Compound & Case & Method & Remark & Bader charge of the Al atom [e] & Total ligand charge by Bader partitioning [e] & Outward atomic displacement of Al [angstrom] & Minimum bond length of the Al atom to the surface [angstrom] & Number of remaining Al–surface bonds \\
\hline
α-AlF₃(01-12) + 1 AlF₃ & added Al atom (originally bonded to 5 F) carrying 1 N2H4, 1.92 nm² supercell & r2SCAN+rVV10 & a state may be metastable & 2.62 & 0.06 & 0.07 & 1.76 & 3 \\